With PBEsol, we obtain for substitutional Cl on the Ni sublattice at the Σ5 (310)/[001] STGB in fluorite NiSi2 (1 solute atom per 0.92 nm²) (remark: not checked against measurements; a lower, rearranged form isn't counted; the fracture surfaces are metastable; the cut leaves faces that lie above the crystal's plain ones) a Rice-Wang change in the work of separation per solute atom (negative if embrittling) (solute left where the cleavage finds it) of -1.57 eV.
Calculations on ruthenium at the [1-10] tilt Σ11 (332) symmetric coincidence-site-lattice grain boundary in FCC Cu (1 solute atom per 1.20 nm²) with PBEsol (remark: only its sign in r2SCAN was checked against measurements) yield a Rice-Wang change in the work of separation per solute atom (negative if embrittling) (solute left where the cleavage finds it) of 0.49 eV.
With PBEsol, we obtain for tantalum at the coincidence-lattice interface between Ru(0001) and the Si-terminated (111) face of cubic 3C-SiC (area per solute 0.76 nm², supercell with 4:3 surface cells, rotation angle 30°, in-plane strains in SiC of 1.4% and 1.4%) (remark: the same calculation in r2SCAN missed its lab check; an idealized interface, with no sites tried inside the SiC; a lower, rearranged form on a fracture surface isn't counted) a Rice-Wang change in the work of separation per solute atom (negative if embrittling) (solute on the Ru fracture surface) of 0.58 eV.
Calculations on interstitial O at the (112)[1-10] symmetric tilt grain boundary in C11b MoSi2 (one solute atom per 0.82 nm²) with r2SCAN (remark: not checked against measurements) yield a Rice-Wang change in the work of separation per solute atom (negative if embrittling) (solute at its most stable site on either fracture surface) of -2.76 eV, a change in the work of separation per area (solute at its most stable site on either fracture surface) of -0.54 J/m² and a free-surface segregation energy from an interstitial site in bulk MoSi2 (negative if bound) (solute at its most stable site on either fracture surface) of -4.65 eV.
Calculations on Si-doped Σ9 (221)[1-10] symmetric tilt grain boundary of fcc Ir (1 solute atom per 0.89 nm²) with RPBE (remark: only its sign in r2SCAN was checked against measurements) yield a Rice-Wang change in the work of separation per solute atom (negative if embrittling) (solute left where the cleavage finds it) of -0.64 eV.
With PBEsol, we obtain for chlorine substituted for aluminum at the coincidence-site-lattice (CSL) interface of NiAl(110) and Ru(0001) (Γ = 1/0.93 atoms/nm², 8:15 interface supercell, twisted by 30°, Ru lattice strained -0.2% and -2.2%) (remark: the same calculation in r2SCAN missed its lab check; an idealized interface, with no sites tried inside the Ru; the conductor would break within itself first) a Rice-Wang change in the work of separation per solute atom (negative if embrittling) (solute on the Ru fracture surface) of -2.94 eV.
With RPBE, we obtain for Ti at the coincidence interface of Mo(110) with Ti-terminated TiN(111) (area per solute 0.98 nm², supercell with 14:13 surface cells, rotation angle 0.8°, in-plane strains in TiN of 0.2% and -2.7%) (remark: the same calculation in r2SCAN missed its lab check; an idealized interface, with no sites tried inside the TiN) a Rice-Wang change in the work of separation per solute atom (negative if embrittling) (solute on the Mo fracture surface) of -0.24 eV.
With r2SCAN, we obtain for C substituted for Si at the (211) twin boundary of C11b-type WSi2 (1 solute atom per 0.85 nm²) (remark: not checked against measurements) a Rice-Wang change in the work of separation per solute atom (negative if embrittling) (solute at its most stable site on either fracture surface) of 0.19 eV, a change in the work of separation per area (solute at its most stable site on either fracture surface) of 0.04 J/m² and a free-surface segregation energy from a substitutional site in bulk WSi2 (negative if bound) (solute at its most stable site on either fracture surface) of -1.67 eV.
With RPBE, we obtain for P at the coincidence interface of Rh(111) with N-terminated wurtzite AlN(000-1) (one solute atom per 0.75 nm², matched at 4:3 surface cells, rotated by 30°, AlN strained by -0.1% and -0.1%) (remark: the same calculation in r2SCAN missed its lab check; an idealized interface, with no sites tried inside the AlN; includes a transfer of charge that parted faces wouldn't have) a Rice-Wang change in the work of separation per solute atom (negative if embrittling) (solute on the AlN fracture surface) of -1.17 eV.
With PBEsol, we obtain for manganese at the [1-10] tilt Σ3 (111) symmetric coincidence-site-lattice grain boundary in BCC Mo (1 solute atom per 0.69 nm²) (remark: only its sign in r2SCAN was checked against measurements) a Rice-Wang change in the work of separation per solute atom (negative if embrittling) (solute at its most stable site on either fracture surface) of 0.70 eV.
Calculations on S at the Σ3 (112)[1-10] symmetric tilt grain boundary in fcc Rh (one solute atom per 0.71 nm²) with r2SCAN (remark: only its sign was checked against measurements) yield a Rice-Wang change in the work of separation per solute atom (negative if embrittling) (solute at its most stable site on either fracture surface) of -2.48 eV and a change in the work of separation per area (solute at its most stable site on either fracture surface) of -0.56 J/m².
With PBEsol, we obtain for Cu occupying an Al site at the coincidence-site-lattice Σ9 (221)[1-10] symmetric tilt boundary in CsCl-type NiAl (1 solute atom per 0.74 nm²) (remark: not checked against measurements; the cut leaves faces that lie above the crystal's plain ones) a Rice-Wang change in the work of separation per solute atom (negative if embrittling) (solute at its most stable site on either fracture surface) of 0.00 eV.
Calculations on the O-doped (10-12)[1-210] symmetric tilt GB in hcp Ru (1 solute atom per 0.69 nm²) with PBEsol (remark: only its sign in r2SCAN was checked against measurements) yield a Rice-Wang change in the work of separation per solute atom (negative if embrittling) (solute at its most stable site on either fracture surface) of -3.35 eV.
Calculations on Mg impurity at the coincidence-matched Cu(111)/Ta(110) (bcc) heterointerface (Γ = 1/0.78 atoms/nm², 14:10 interface supercell, twisted by 10.2°, Ta lattice strained 3.1% and -2.7%) with PBEsol (remark: the same calculation in r2SCAN missed its lab check; an idealized interface, with no sites tried inside the Ta; the conductor would break within itself first) yield a Rice-Wang change in the work of separation per solute atom (negative if embrittling) (solute on the Cu fracture surface) of -0.44 eV.
Calculations on P at the coincidence-lattice interface between Cu(111) and Si-terminated 3C-SiC(111) (area per solute 0.72 nm², supercell with 13:9 surface cells, rotation angle 13.9°, in-plane strains in SiC of -1.4% and -1.4%) with RPBE (remark: the same calculation in r2SCAN missed its lab check; an idealized interface, with no sites tried inside the SiC; the conductor would break within itself first; includes a transfer of charge that parted faces wouldn't have) yield a Rice-Wang change in the work of separation per solute atom (negative if embrittling) (solute on the SiC fracture surface) of -1.58 eV.
With r2SCAN, we obtain for O at the coherent Rh(111)/Ru(0001) interface (Γ = 1/0.75 atoms/nm², 1:1 interface supercell, twisted by 0°, Ru lattice strained -0.6% and -0.6%) (remark: this method missed its lab check; an idealized interface, with no sites tried inside the Ru; the host has moments that may be an artifact; the conductor would break within itself first) a Rice-Wang change in the work of separation per solute atom (negative if embrittling) (solute on the Rh fracture surface) of -3.01 eV and a change in the work of separation per area (solute on the Rh fracture surface) of -0.64 J/m².
Calculations on Al impurity at the coincidence-matched Ir(111)/Ta(110) (bcc) heterointerface (Γ = 1/0.77 atoms/nm², 6:5 interface supercell, twisted by 19.5°, Ta lattice strained 0.8% and -1.3%) with PBEsol (remark: the same calculation in r2SCAN missed its lab check; an idealized interface, with no sites tried inside the Ta; the conductor would break within itself first) yield a Rice-Wang change in the work of separation per solute atom (negative if embrittling) (solute on the Ta fracture surface) of 1.44 eV.
Calculations on S substituting for Co at the coincidence interface of Si-terminated CoSi2(111) with bcc Ta(110) (one solute atom per 1.22 nm², matched at 5:8 surface cells, rotated by 24.7°, Ta strained by 0.5% and -1.5%) with RPBE (remark: the same calculation in r2SCAN missed its lab check; an idealized interface, with no sites tried inside the Ta; the conductor would break within itself first) yield a Rice-Wang change in the work of separation per solute atom (negative if embrittling) (solute on the CoSi2 fracture surface) of -1.76 eV.
Calculations on B in an interstitial site at the commensurate NiAl(110)/3C-SiC(111) interface with Si termination on the SiC side (area per solute 1.16 nm², supercell with 10:14 surface cells, rotation angle 10.9°, in-plane strains in SiC of 1.4% and -0.6%) with r2SCAN (remark: this method missed its lab check; an idealized interface, with no sites tried inside the SiC; a lower, rearranged form isn't counted) yield a Rice-Wang change in the work of separation per solute atom (negative if embrittling) (solute on the NiAl fracture surface) of 0.56 eV and a change in the work of separation per area (solute on the NiAl fracture surface) of 0.08 J/m².
With PBEsol, we obtain for O segregant at the Ti-terminated Ru(0001)/TiN(111) coincidence interface (area per solute 1.01 nm², supercell with 16:13 surface cells, rotation angle 13.9°, in-plane strains in TiN of 0.3% and 0.3%) (remark: the same calculation in r2SCAN missed its lab check; an idealized interface, with no sites tried inside the TiN; the conductor would break within itself first) a Rice-Wang change in the work of separation per solute atom (negative if embrittling) (solute on the TiN fracture surface) of -3.05 eV.
Calculations on C solute at the CSL-matched Ir(111)‖Ti(0001) interface (Γ = 1/1.02 atoms/nm², 16:13 interface supercell, twisted by 13.9°, Ti lattice strained 2.7% and 2.7%) with PBEsol (remark: the same calculation in r2SCAN missed its lab check; an idealized interface, with no sites tried inside the Ti; the interface's composition is only metastable; a lower structure may exist; the conductor would break within itself first) yield a Rice-Wang change in the work of separation per solute atom (negative if embrittling) (solute on the Ti fracture surface) of -1.02 eV.
Calculations on Al at the coincidence interface of Rh(111) with bcc Ta(110) (one solute atom per 0.75 nm², matched at 6:5 surface cells, rotated by 19.5°, Ta strained by -0.4% and -2.4%) with PBEsol (remark: the same calculation in r2SCAN missed its lab check; an idealized interface, with no sites tried inside the Ta; the conductor would break within itself first) yield a Rice-Wang change in the work of separation per solute atom (negative if embrittling) (solute on the Ta fracture surface) of 1.90 eV.
Calculations on P occupying Si sites at the coincidence-lattice interface of tetragonal WSi2(110) against Ti-terminated TiN(111) (area per solute 0.71 nm², supercell with 4:9 surface cells, rotation angle 0.2°, in-plane strains in TiN of 1.2% and 0.4%) with r2SCAN (remark: this method missed its lab check; an idealized interface, with no sites tried inside the TiN; the conductor would break within itself first) yield a Rice-Wang change in the work of separation per solute atom (negative if embrittling) (solute on the TiN fracture surface) of -0.66 eV and a change in the work of separation per area (solute on the TiN fracture surface) of -0.15 J/m².
With r2SCAN, we obtain for substitutional Ag on Ti sites at the (011) twin boundary of C54-TiSi2 (1.13 nm² of boundary area per solute atom, cell axes in order of increasing length a, b, c) (remark: not checked against measurements; the fracture surfaces are metastable) a Rice-Wang change in the work of separation per solute atom (negative if embrittling) (solute at its most stable site on either fracture surface) of -1.88 eV, a change in the work of separation per area (solute at its most stable site on either fracture surface) of -0.27 J/m² and a free-surface segregation energy from a substitutional site in bulk TiSi2 (negative if bound) (solute at its most stable site on either fracture surface) of -2.41 eV.
With r2SCAN, we obtain for C impurity at the coincidence-matched Ru(0001)/Ta(110) (bcc) heterointerface (Γ = 1/0.76 atoms/nm², 6:5 interface supercell, twisted by 19.5°, Ta lattice strained 0.2% and -1.8%) (remark: this method missed its lab check; an idealized interface, with no sites tried inside the Ta; the conductor would break within itself first) a Rice-Wang change in the work of separation per solute atom (negative if embrittling) (solute on the Ta fracture surface) of -1.14 eV and a change in the work of separation per area (solute on the Ta fracture surface) of -0.24 J/m².
With RPBE, we obtain for indium at the coincidence-lattice interface of copper (111) with the titanium-terminated (111) face of TiN (area per solute 0.66 nm², supercell with 4:3 surface cells, rotation angle 30°, in-plane strains in TiN of -2.4% and -2.4%) (remark: the same calculation in r2SCAN missed its lab check; an idealized interface, with no sites tried inside the TiN; the conductor would break within itself first) a Rice-Wang change in the work of separation per solute atom (negative if embrittling) (solute on the TiN fracture surface) of -0.71 eV.
Calculations on S substituting for Si at the coincidence interface of C54 TiSi2(001) with Ta-terminated WC-type TaN(0001) (interfacial area of 1.38 nm² per solute, 7:19 surface-cell matching, rotated 4.2°, strains of -1.2% and -1.8% applied to TaN, a the shortest and c the longest lattice axis) with RPBE (remark: the same calculation in r2SCAN missed its lab check; an idealized interface, with no sites tried inside the TaN; the conductor would break within itself first) yield a Rice-Wang change in the work of separation per solute atom (negative if embrittling) (solute on the TiSi2 fracture surface) of -0.55 eV.
With r2SCAN, we obtain for N interstitial at the (011) twin boundary in MnP-type NiSi (1 solute atom per 0.66 nm²) (remark: not checked against measurements) a Rice-Wang change in the work of separation per solute atom (negative if embrittling) (solute at its most stable site on either fracture surface) of -1.68 eV, a change in the work of separation per area (solute at its most stable site on either fracture surface) of -0.41 J/m² and a free-surface segregation energy from an interstitial site in bulk NiSi (negative if bound) (solute at its most stable site on either fracture surface) of -1.93 eV.
Calculations on Cl substituting for Cu at the coincidence interface of Al-terminated θ-CuAl2(001) with O-terminated α-quartz SiO2(0001) (one solute atom per 1.08 nm², matched at 3:5 surface cells, rotated by 15°, SiO2 strained by 3.5% and -0.4%) with r2SCAN (remark: this method missed its lab check; an idealized interface, with no sites tried inside the SiO2; the partner has distorted; a lower structure may exist; the conductor would break within itself first; the fracture surfaces are metastable; the bare oxygen-rich face may have a lower form) yield a Rice-Wang change in the work of separation per solute atom (negative if embrittling) (solute on the CuAl2 fracture surface) of 0.13 eV and a change in the work of separation per area (solute on the CuAl2 fracture surface) of 0.02 J/m².
Calculations on C at the Mo(110)/TaN(0001) coincidence interface with N-terminated WC-type TaN (area per solute 1.05 nm², supercell with 15:14 surface cells, rotation angle 0.4°, in-plane strains in TaN of 1.4% and -0.7%) with RPBE (remark: the same calculation in r2SCAN missed its lab check; an idealized interface, with no sites tried inside the TaN; the fracture surfaces are metastable) yield a Rice-Wang change in the work of separation per solute atom (negative if embrittling) (solute on the TaN fracture surface) of 1.73 eV.
With RPBE, we obtain for the Σ3 (111)[1-10] symmetric tilt CSL boundary in CsCl-type IrAl with Ir substituted by Mn (1 solute atom per 0.62 nm²) (remark: not checked against measurements; a lower, rearranged form isn't counted; the fracture surfaces are metastable) a Rice-Wang change in the work of separation per solute atom (negative if embrittling) (solute at its most stable site on either fracture surface) of -1.06 eV.
Calculations on Mn at the Mo/SiO2 coincidence phase boundary, (110) plane of Mo against the O-terminated (0001) plane of α-quartz SiO2 (area per solute 1.19 nm², supercell with 17:6 surface cells, rotation angle 4.7°, in-plane strains in SiO2 of -0.9% and -4.3%) with r2SCAN (remark: this method missed its lab check; an idealized interface, with no sites tried inside the SiO2; the partner has distorted; the conductor would break within itself first; the fracture surfaces are metastable; the bare oxygen-rich face may have a lower form) yield a Rice-Wang change in the work of separation per solute atom (negative if embrittling) (solute on the Mo fracture surface) of 0.00 eV and a change in the work of separation per area (solute on the Mo fracture surface) of 0.00 J/m².